Crystal	Symmetry	Case	Theory	Remark	Result
stepped Si(001)-(2×1) with rebonded SB steps, H-terminated except at the reaction site	-	reaction BH3(g) → BH2* + H* (dissociative adsorption) at two neighbouring rebonded atoms at a step's foot (bare Ge and bare Ge), 4.73 nm² simulation cell	RPBE//r²SCAN+rVV10	not checked against measurements	energy change on going from the separated reactants to the product -1.36 eV
Cl at the Σ3 (112)[1-10] symmetric tilt grain boundary in fcc Cu	-	one solute atom per 0.63 nm²	r2SCAN meta-GGA	only its sign was checked against measurements	Rice-Wang change in cleavage work per impurity atom (negative when embrittling), impurity left in place on cleavage -2.88 eV; ΔW_sep (solute at its as-cleaved surface site) -0.74 J/m^2
ferroelectric NbLiO3	R3c	point defect C(O)	DD-RSH-CAM	-	d_min(C–O), q = +4 1.26 Å; distance of the C atom from the lattice site, charge +4 1.65 Å; d_min(C–Nb), q = -2 1.87 Å; distance of the C atom from the lattice site, charge -2 0.09 Å
stepped H-covered Si(001)-(2×1) with SB steps of the rebonded type	-	reaction H* + H* → H2(g) (recombinative desorption) at two neighbouring rebonded atoms at a step's foot (Si-H and Si-H), 4.73 nm² simulation cell	HSE06-D3(BJ)//r²SCAN+rVV10	r2SCAN+rVV10 missed its lab check on barriers	energy barrier 2.31 eV; activation energy of the reverse reaction starting from the adsorbed products 0.04 eV; overall reaction barrier, maximum energy rise from any state to a subsequent state, including product desorption 2.35 eV
amorphous 1:1:4 indium-gallium-zinc oxide	-	O atom (bonded to 2 In and 2 Zn; 3.56 Å from the defect) at interstitial H (charge -1; as a hydroxyl; nearest metals Ga at 2.5 Å, Zn at 2.7 Å, In at 2.8 Å, Ga at 3.4 Å and Zn at 3.6 Å)	HSE06 on r²SCAN geometries	such values missed their lab check; a learned potential made the glass; metals trap two of the electrons, and in HSE06 such forms are almost never as stable as charge +1; includes a lasting rearrangement of the glass	C_Q(¹⁷O) 2.42 MHz
O_i defect in amorphous Ga-Zn oxide, cation ratio Ga:Zn = 2:1	-	site with a peroxide configuration at q = 0, one O bonded to two Ga (1.85, 1.97 Å), the other to Zn (2.03 Å) and Ga (2.13 Å)	HSE06 (relaxed in HSE06)	a learned potential made the glass; not checked against measurements, and a related check on crystals missed; the RPA puts such levels lower in energy; one site in one model	trap depth Ec − Et (0/-2) 1.49 eV
cleavage of hydrogen from surface-bound SiH2N(CH3)2, with SiHN(CH3)2 and H both staying adsorbed, on CoSi2(111) terminated by silicon	-	-	rev-vdW-DF2	this method missed its lab check	Ea from the adsorbed reactant 0.60 eV
HfO2	Pca21	H(i)-O(i) complex, charge 0, spin 1/2, about C1 symmetry, nucleus: H with 1 O at 0.99 Å and 1 Hf at 2.26 Å, part of the defect, 3.2 Å from the atom with the most spin	HSE06 hybrid DFT	this charge is never the stable one; the electron may be partly the host's own	¹H Fermi contact coupling 4.03 MHz; ¹H dipolar hyperfine coupling T (A∥ = a_iso + 2T) 2.23 MHz; net unpaired spin inside the atomic Voronoi polyhedron 0.003 electrons; atomic s spin population ρs (PAW sphere) 0.001 electrons
polar Pca2₁ Hf0.5Zr0.5O2 containing La on 12.5% of cation sites together with compensating O-site vacancies on 3.12% of O sites	-	at zero stress, single quasirandom Hf14Zr14La4O62 supercell without domain walls, tensor axes: 1 long axis, 3 along P (P = 0 in fluorite)	r2SCAN meta-GGA	not checked against measurements	d31 -5.3 pm/V; d32 -4.6 pm/V; d15 0.5 pm/V; d24 7.9 pm/V
silicon oxidation by aqueous HOCl in the cluster approximation (Si-Si bond of Si(OH)3-SiH3)	-	3 additional explicit water molecules, 1 M etchant, single-step oxidation	ωB97M-V/SMD//B3LYP-D4	this method missed its lab check	ΔEel(separated reactants → reactant complex) -35.9 kJ mol⁻¹; electronic energy of the transition state relative to the separated reactants (2 Si-O bonds form, Si-Si breaks, O-Cl breaks and 3 H transfers) 20.8 kJ/mol; relative electronic energy of the product complex (separated reactants set to zero) -532.3 kJ mol⁻¹
W	Im-3m	substitutional Pt (W site) at the 1/2⟨111⟩ dislocation of screw character, 1/2⟨111⟩ dislocation, line along ⟨111⟩, one defect every 8.2 Å along the dislocation	GGA-PBEsol	the same calculation in r2SCAN missed its lab check	defect–dislocation binding energy, positive for attraction 1.39 eV
alpha-Al2O3	R-3c	point defect Ir(i), total magnetization (μB): 1 for q = +2, 0 for q = +1	HSE06 hybrid DFT	-	configuration coordinate displacement ΔQ for the +2/+1 transition 4.44 amu^½ Å; peak atomic displacement for the +2/+1 charge-state pair 0.27 Å
low-density amorphous InGaZnO4 (5.24 g/cm³)	-	Zn atom (bonded to 5 O; 2.62 Å from the defect) at interstitial H (charge -1; as a hydroxyl; nearest metals Zn at 2.6 Å, In at 2.7 Å, In at 2.7 Å, Ga at 3.0 Å and Ga at 3.3 Å)	HSE06 on r²SCAN geometries	such values missed their lab check; a learned potential made the glass; metals trap two of the electrons, and in HSE06 such forms are almost never as stable as charge +1; includes a lasting rearrangement of the glass	⁶⁷Zn quadrupole coupling C_Q (eQV_zz/h) -34.5 MHz
Ti(NH2)I4 adsorbed on TiN(100) exposing both N and Ti atoms	-	-	rev-vdW-DF2	-	N-H bond length of the adsorbed species 1.03 Å
α-quartz SiO2	P3221	interstitial N, net spin 0 μB at charge +1 and 1 μB at charge 0	r2SCAN meta-GGA	-	configuration coordinate displacement ΔQ for the +1/0 transition 1.84 amu^½ Å; peak atomic displacement for the +1/0 charge-state pair 0.16 Å
intermediate in the gas-phase ligand-exchange reaction SiCl4 + AlH3 → SiHCl3 + AlH2Cl	-	2S+1 = 1, both reactant-side and product-side bonds present	ωB97X-D3(BJ)	-	ΔS(298 K, 1 bar) relative to separated reactants -131.6 J/(mol K); internuclear distance R(Si–Al) of the additional bond between the two reactant fragments 2.87 Å; Mayer bond order (MBO) of the additional Si–Al bond linking the reactants 0.17; total Hirshfeld charge of the reactant 1 fragment 0.00 e